First-principles data

We ran HSE06 hybrid DFT on the (10-11) surface of ScCo6Ge6 [P6/mmm] (11.3 Å film) and found that its computed band gap is 0.00 eV.

We ran r2SCAN meta-GGA on the (11-20) surface of Ca1 Rh1 Sb2 [R3m, rhombohedral] (8.5 Å film) (remark: doubtful: the gap is so narrow that the bands may be crossed or inverted) and found that its computed band gap is 0.03 eV.

When the (110) surface of Al1 Cu1 Rh2 [Fm-3m, cubic] (10.4 Å film) is calculated with r2SCAN meta-GGA, the work function is 4.89 eV.

When the point defect In_Mn in Br6 Cs2 Mn1 [Fm-3m, cubic] (1 in 4) is calculated with DFT (PBEsol) (remark: doubtful: the moment doesn't fit the electron count, so bands are partly filled on this k-mesh), the total magnetization of the cell is 9.741 Bohr magnetons and the maximum local spin moment is 2.949 Bohr magnetons.

When Cl substituting for N in theta-TaN [P-6m2] (1 in 18) is calculated with DFT (PBEsol), the density of states within about 0.4 eV of the Fermi energy is 0.152 states/eV per atom.

When Ga2 Hf6 Pd1 [P-62m, hexagonal] is calculated with SevenNet-l3i5 (machine-learned potential), the formation energy is -0.43 eV per atom.

We ran rSCAN on the (001) surface of Ag1 Se2 Y1 [P-421m, tetragonal] (12.8 Å film) and found that its E_vac − E_CBM is 3.63 eV.

We ran rev-vdW-DF2 on a neutral Y-on-In antisite in YSc2Pd4In [R-3m] (32-atom cell, from the pure elements) (remark: doubtful: it includes the strain energy of another functional's geometry) and found that its ΔE_f is -0.08 eV.

When Ag3 Co4 Ir1 [P3m1, trigonal] is calculated with r2SCAN meta-GGA, the magnetization M is 1.00 Bohr magnetons per atom.

We ran HSE06 hybrid DFT on the point defect K_Sr in Al2 Mg6 Sr1 [P4/mmm, tetragonal] (1 in 4) and found that its density of states within about 0.4 eV of the Fermi energy is 0.347 states/eV per atom.

When vanadium on the Cd site in Cd1 Hg2 Se1 Te2 [I-4m2, tetragonal] (1 in 5) is calculated with r2SCAN meta-GGA, the a is 4.531 Å, the length of lattice vector c is 19.38 Å, the average distance from the impurity site to the 4 nearest atoms is 2.686 Å and the volumetric strain based on volume per atom is -0.774 %.

When Cu3 O6 Sr2 Y1 [P4/mmm, tetragonal] is calculated with r2SCAN meta-GGA, the volume is 13.7 A^3/atom.

We ran r2SCAN meta-GGA on a (10-10) surface slab of Ca2 Rh1 Zn3 (about 9 Å thick (on the ordered crystal's own axes), with Ba for the outermost Ca) and found that its density of states within about 0.2 eV of the Fermi energy is 0.576 states/eV per atom.

When As4 Cu3 Mn1 Sr2 [P-4m2, tetragonal] is calculated with TM (remark: not the ground state; doubtful: it includes the strain energy of another functional's geometry), the formation energy is -0.55 eV per atom.

When the (110) surface of Li1 Rh1 Sn1 Zr1 [F-43m, cubic] (4.5 Å film) is calculated with HISS+SOC, the E_vac − E_CBM is 2.55 eV.

We ran r2SCAN meta-GGA on Au substituting for Al in hcp Al [P63/mmc] (1 in 36) and found that its energy of substitution is -0.34 eV.